MgCd7Si4 (P-43m) was studied in PET-OMAD-S (machine-learned potential), where its volume per atom equals 21 Å3/atom.
Within r2SCAN, a BaKSb(110) slab (F-43m) (8.6 Å film) is found to have a computed minimum direct band gap of 1.096 eV.
Sb-site Ti (Ti_Sb) in enargite-type Cu3S4Sb (1 in 4) was studied in r2SCAN, where its a equals 7.500 Å, its lattice parameter b equals 6.504 Å, its cell length c equals 6.255 Å, its average distance from the dopant site to its 4 nearest neighbors equals 2.303 Å and its change in average atomic volume equals -1.435 %.
The (11-20) surface of Hf2CBi (P63/mmc) (8.5 Å film) was studied in AM05 (remark: doubtful: it includes the strain energy of another functional's geometry), where its γ_surf equals 1.8 J/m².
Na2SSe3TiZn (Cm) was studied in r2SCAN (remark: doubtful), where its hole effective mass (harmonic mean over directions) equals 0.994 m_0.
a Ba2O6SrTa(010) slab (C2/m) (6.0 Å film) was studied in HSE06, where its computed electronic band gap equals 0.0 eV.
Al5Ba5P (P-6m2) was studied in r2SCAN, where its a equals 5.947 Å and its cell length c equals 11.01 Å.
Pb substituting for Al in Al2C (P63/mmc) (1 in 36) was studied in r2SCAN, where its a equals 3.134 Å, its cell length c equals 9.384 Å, its average distance from the dopant site to its 3 nearest neighbors equals 2.374 Å and its change in average atomic volume equals 1.367 %.
Br2ClHRb4 (P2/m) was studied in PBEsol (remark: doubtful), where its hole effective mass (harmonic mean over directions) equals 4.026 m_0.
Ge-site Pb (Pb_Ge) in AlCoGe (P4/nmm) (1 in 8) was studied in r2SCAN, where its DOS within ~0.4 eV of EF equals 0.362 states/eV per atom, its spin polarisation near the Fermi level equals 13.82 %, its total spin moment ms of the cell equals 4.761 μB and its highest spin magnetic moment among all atomic sites equals 0.717 μB.
Within rev-vdW-DF2, Bi2Ga2In2Se9 (C2/m) is found to have a formation enthalpy of -0.4 eV atom⁻¹.
Within HSE06, the (010) surface of Ba2PtAuAl4 (Amm2) (8.5 Å film) is found to have a DOS within ~0.2 eV of EF of 0.400 states/eV per atom.
Within HSE06, a Fe2NiPt(11-20) slab (R-3m) (5.2 Å film) is found to have a workfunction of 4.3 eV.
The neutral Se self-interstitial (Se_i) in Ag3RbSe2 (C2/m) (36-atom cell, from the pure elements) was studied in SG4 (remark: doubtful: it includes the strain energy of another functional's geometry), where its formation enthalpy equals 0.9 eV.
Within r²SCAN+SOC, Cd substituting for In in Y6RuIn2 (P31m) (1 in 6) is found to have a DOS within ~0.4 eV of EF of 1.130 states/eV per atom.
Within PBEsol, AuC2Na (P-6m2) (remark: doubtful) is found to have a cell length c of 5.177 Å.
Within r2SCAN, a La4ScY4(001) slab (I4/mmm) (7.6 Å film) is found to have a DOS within ~0.2 eV of EF of 1.923 states/eV per atom.
Within HISS, a magnesium orthogermanate(010) slab (Pbam) (4.5 Å film) is found to have a computed electronic band gap of 5.4 eV. Measurements on Mg2GeO4 (spinel, Fd-3m) find an optical gap of 5.1 eV (film, spectroscopic ellipsometry).
Within PBEsol, OSiTi3 (Cmcm) is found to have a ΘD (elastic) of 630.8 K.
Ba-site La (La_Ba) in Ba2Pd4Sb3Sc (C222) (1 in 6) was studied in PBEsol, where its substitution energy equals -0.5 eV.
an Al2Ga3Y(10-10) slab (P-3m1) (15.7 Å film) was studied in r2SCAN, where its γ_surf equals 1.0 J/m².
Within r2SCAN, PdZn2Zr2 (P4/mbm) (remark: doubtful: the cell is unstable against strain in DFT) is found to have an elastic tensor component C11 of 9.27 GPa, an elastic tensor component C12 of 282.8 GPa, an elastic tensor component C13 of 105.2 GPa, an elastic tensor component C33 of 162.9 GPa and an elastic tensor component C44 of 81.95 GPa.
Within HSE06, substitutional Pd (Pd_Sn) in alpha-tin (Fd-3m) (1 in 32) is found to have a DOS within ~0.4 eV of EF of 0.222 states/eV per atom.
Within HSE06, a neutral Al-on-W antisite (Al_W) in Al2MnO8W (Cmmm) (48-atom cell) is found to have a computed largest gap near EF of 0.777 eV, a computed energy gap between occupied and unoccupied states of 0.000 eV, a total spin moment ms of the cell of 9 μB and a highest spin magnetic moment among all atomic sites of 2.925 μB.